First-principles data

formula, symmetry, system, method, remark, result
intermetallic Co3Ni4Al7, "Pm, monoclinic", "neutral cobalt antisite on the nickel site (site 1 of 4), 28-site supercell", HSE12s, -, spin polarisation of the electronic states near the Fermi level -1.56 %; net spin magnetization integrated over the cell 10.34 μB; largest local spin magnetic moment μ_spin 1.590 μB
intermetallic Hf5Fe4Ga, "P4/mmm, tetragonal", -, r²SCAN, doubtful, spin polarisation of the electronic states near the Fermi level 23.05 %; isotropic shear modulus μ (Hill approximation) 67.93 GPa; E_Hill 162.2 GPa; elastic stiffness c11 173.0 GPa; elastic stiffness c12 31.38 GPa; elastic stiffness c13 52.28 GPa
CoSeBr, Pmmn, "sheet, 1 layer", r2SCAN+rVV10, doubtful, spin polarisation of the electronic states near the Fermi level 33.85 %
intermetallic Nd2Cu2Cd(110) slab, "Cmmm, orthorhombic", film 4.0 angstroms in thickness, GGA-PBEsol, -, spin polarisation of the electronic states near the Fermi level 84.86 %; largest local spin magnetic moment μ_spin 3.481 μB
PtNi2Cu3, Cm, "neutral Ni-on-Pt antisite, 36-atom cell", r²SCAN, doubtful, spin polarisation of the electronic states near the Fermi level -49.00 %; largest local spin magnetic moment μ_spin 0.648 μB
intermetallic Mg4MnPd5(110) slab, "P4/mmm, tetragonal", film 8.5 angstroms in thickness, HSE, not the ground state, spin polarisation of the electronic states near the Fermi level -5.07 %; largest local spin magnetic moment μ_spin 4.571 μB
CrIr, P-6m2, "(11-20) surface, 4.0 Å film", GGA-PBEsol, doubtful, spin polarisation of the electronic states near the Fermi level 6.21 %
rubidium manganese selenide (RbMnSe2), "I-4m2, tetragonal", "(100) surface plane, film 5.9 angstroms in thickness", GGA-PBEsol, -, spin polarisation of the electronic states near the Fermi level 11.77 %; largest local spin magnetic moment μ_spin 4.028 μB
intermetallic Ti2WMn3, "P4/mmm, tetragonal", "manganese-site iron (8-fold site), dopant: Fe, 8.33%", GGA-PBEsol, -, spin polarisation of the electronic states near the Fermi level -6.99 %
silver chromium telluride (AgCrTe2), "R-3m, rhombohedral", "(11-20) surface plane, film 3.9 angstroms in thickness", MGGAC, -, spin polarisation of the electronic states near the Fermi level 100 %; largest local spin magnetic moment μ_spin 3.507 μB
copper titanium chromium sulfide (Cu2Ti3CrS8), "R-3m, rhombohedral", "sulfur-site antimony (next to 1 Cu and 3 Ti), 1/16 substitution", GGA-PBEsol, not the ground state; doubtful, spin polarisation of the electronic states near the Fermi level 0.98 %; net spin magnetization integrated over the cell 5.671 μB
Sr2CoO2Cl2, "I4/mmm, tetragonal", "cobalt-site copper, 1/5 substitution", GGA-PBEsol, -, spin polarisation of the electronic states near the Fermi level -72.63 %; net spin magnetization integrated over the cell 8.909 μB; largest local spin magnetic moment μ_spin 1.939 μB
intermetallic CrCo2Zn2, "I4/mmm, tetragonal", "neutral chromium antisite on the zinc site, 25-site supercell", r²SCAN, doubtful, spin polarisation of the electronic states near the Fermi level 25.93 %; largest local spin magnetic moment μ_spin 3.224 μB
NpPd2Ge2, I4/mmm, "(100) surface, 8.2 Å film", mBEEF, -, spin polarisation of the electronic states near the Fermi level 54.84 %; largest local spin magnetic moment μ_spin 4.210 μB
strontium copper germanide (SrCuGe), "P-6m2, hexagonal", "copper-site iron, 1/8 substitution", GGA-PBEsol, -, spin polarisation of the electronic states near the Fermi level -2.71 %; net spin magnetization integrated over the cell 2.371 μB; largest local spin magnetic moment μ_spin 2.225 μB
MnFePd2Ni4, P4/mmm, under +0.5% of biaxial strain in the (001) plane, r²SCAN, "doubtful: the average over energy may be far from the value at the Fermi level itself, and can even change the other way", spin polarisation of the electronic states near the Fermi level -44.76 %
Heusler TaCo2Al, -, -, GGA-PBEsol, doubtful, spin polarisation of the electronic states near the Fermi level -5.75 %
magnesium ruthenium oxide (MgRuO4), -, "slab cut parallel to the (001) plane, around 10 Å in thickness, indices relative to the ordered structure's axes, outermost O exchanged for Se", r²SCAN, -, spin polarisation of the electronic states near the Fermi level 95.00 %; largest local spin magnetic moment μ_spin 1.571 μB
cobalt iron silicide (Co2FeSi), "Fm-3m, cubic", "silicon-site palladium, 1/8 substitution", BEEF-vdW, doubtful, spin polarisation of the electronic states near the Fermi level -48.70 %
iron rhodium sulfide (FeRh2S4), "I4_1/amd, tetragonal", "sulfur-site chlorine, 1/16 substitution", WC, "doubtful: the run may have ended in a false, metastable or unconverged electronic or spin state", spin polarisation of the electronic states near the Fermi level -7.00 %; net spin magnetization integrated over the cell 2.413 μB
titanium bismuth aluminum oxide (TiBiAl2O6), "R3, rhombohedral", "titanium-site hafnium, 1/4 substitution", r²SCAN, -, spin polarisation of the electronic states near the Fermi level 97.22 %; net spin magnetization integrated over the cell 4 μB; largest local spin magnetic moment μ_spin 1.001 μB
uranium iron phosphide (UFe2P2), "P4/nmm, tetragonal", -, GGA-PBEsol, -, spin polarisation of the electronic states near the Fermi level 19.09 %; largest local spin magnetic moment μ_spin 0.328 μB
KLaFe2O6, P4/mmm, -, MS1, doubtful, spin polarisation of the electronic states near the Fermi level -23.02 %
magnesium yttrium manganese boride (MgY2MnB), "P4/mmm, tetragonal", -, SCAN+rVV10, -, spin polarisation of the electronic states near the Fermi level -16.88 %; largest local spin magnetic moment μ_spin 3.528 μB
ZrNbMn4, P-3m1, -, LAK, -, spin polarisation of the electronic states near the Fermi level -15.15 %; largest local spin magnetic moment μ_spin 3.482 μB
intermetallic Rh3Ni4, -, "slab cut parallel to the (001) plane, approximately 12 Å thick, {100} in cubic notation, with ruthenium replacing the outermost rhodium", GGA-PBEsol, -, spin polarisation of the electronic states near the Fermi level -22.44 %
intermetallic Sc3ZrCo8, "R3m, rhombohedral", "neutral scandium vacancy (next to 12 Co, 3 Sc and 1 Zr), 36-site supercell", r²SCAN, -, spin polarisation of the electronic states near the Fermi level -46.86 %; net spin magnetization integrated over the cell 25.02 μB; largest local spin magnetic moment μ_spin 1.592 μB
vanadium selenide (VSe5), "Cmcm, orthorhombic", "nanosheet, number of layers: 1", LDA, -, spin polarisation of the electronic states near the Fermi level 64.87 %; largest local spin magnetic moment μ_spin 1.007 μB
Fe5Co3Pt2, P4/mmm, "(110) surface, 7.7 Å film", HSE, doubtful, spin polarisation of the electronic states near the Fermi level 6.02 %
hafnium manganese germanide (Hf2Mn3Ge), "R-3m, rhombohedral", "neutral hafnium vacancy, 24-site supercell", TM, "doubtful: the cells may be in different spin or electronic states, so their differences needn't come from the stated change", spin polarisation of the electronic states near the Fermi level 17.22 %; net spin magnetization integrated over the cell 6.38 μB; largest local spin magnetic moment μ_spin 1.045 μB
Cs2IrClBr5, "I4mm, tetragonal", -, AM05, doubtful: the smearing may have much effect on the result, spin polarisation of the electronic states near the Fermi level -31.44 %; largest local spin magnetic moment μ_spin 0.638 μB
TiBr2I, "Ama2, orthorhombic", -, r2SCAN+D3(BJ), doubtful, spin polarisation of the electronic states near the Fermi level 25.34 %